Computed values

Calculations on Lu_Sc (14-fold site) in intermetallic Mg₅Sc₃ [Cmmm] (sublattice concentration 1/12) with HSE06 yield a density of states within about 0.4 eV of the Fermi level of 0.617 states/eV per atom.
With r²SCAN, we obtain for Pb substituting for Al in Ti2AlC MAX phase [P63/mmc] (5.56% Pb) a density of states within about 0.4 eV of the Fermi level of 0.367 states/eV per atom.
In the lab, MnB2 (P6/mmm) shows an ordered moment of 2.6 μB (for Mn, 77 K). With HISS, we obtain for MnB₂ (manganese boride) [P6/mmm] (remark: not the ground state) a density of states within about 0.4 eV of the Fermi level of 0.229 states/eV per atom, a spin polarisation near the Fermi level of 55.75 % and a largest spin moment on one atom of 3.222 μB.
With HSE06, we obtain for intermetallic ScRu₂Ga₂ [P4/mbm] a density of states within about 0.4 eV of the Fermi level of 0.282 states/eV per atom.
Calculations on Zn_Ge in Mn₂Ge (manganese germanide) [P6₃/mmc] (sublattice concentration 1/12) with r²SCAN+rVV10 yield a density of states within about 0.4 eV of the Fermi level of 0.591 states/eV per atom, a spin polarisation near the Fermi level of -23.40 %, a net spin moment of the cell of 76.81 μB and a largest spin moment on one atom of 3.429 μB.
With HSEsol, we obtain for Pd_Se[0] (3-fold site) in Pd₅Se₈ (palladium selenide) [I4̄m2] (26-atom supercell) a density of states within about 0.4 eV of the Fermi level of 0.300 states/eV per atom.
With r²SCAN+D3(BJ), we obtain for intermetallic Al₂MoW₄ [R3̄m] a density of states within about 0.4 eV of the Fermi level of 0.668 states/eV per atom and an energy of mixing from Al2W5 and Al2Mo5 in the R-3m structure of -26.80 meV/atom.
Calculations on intermetallic VWCr₂ [P4/mmm] with HSEsol yield a density of states within about 0.4 eV of the Fermi level of 0.492 states/eV per atom.
Calculations on Ga_Zr[0] in intermetallic Zr₄CuGa [I422] (24-atom supercell) with PBEsol yield a density of states within about 0.4 eV of the Fermi level of 0.966 states/eV per atom.
With r²SCAN+SOC, we obtain for Ge_Si[0] in ordered Zr₂Ge₀.₅Si₀.₅ [P4/mcc] (24-atom supercell) a density of states within about 0.4 eV of the Fermi level of 0.511 states/eV per atom.
With MS1, we obtain for Alᵢ[0] in intermetallic BaPtAl₆ [P4/mmm] (32-atom supercell) a density of states within about 0.4 eV of the Fermi level of 0.307 states/eV per atom.
Calculations on Li substituting for Zn in SrAgZnSi2 [I-4m2] (1 in 5) with r²SCAN yield a density of states within about 0.4 eV of the Fermi level of 0.234 states/eV per atom.